Computed values

| Crystal | System | Functional | Remark | ¹⁷O NMR quadrupolar coupling parameter C_Q [MHz] |
|---|---|---|---|---|
| a-In–Ga–Zn–O with cation ratio In:Ga:Zn = 3:1:2 | O atom (bonded to 1 In and 2 Ga; to 1 In, 2 Ga and 1 Zn without the defect; 1.84 Å from the defect) at interstitial H (charge +1; as a hydroxyl; nearest metals Zn at 2.2 Å, Ga at 2.5 Å, Ga at 2.8 Å, Zn at 2.8 Å and In at 3.0 Å) | HSE06 on r²SCAN geometries | such values missed their lab check; a learned potential made the glass | 4.46 |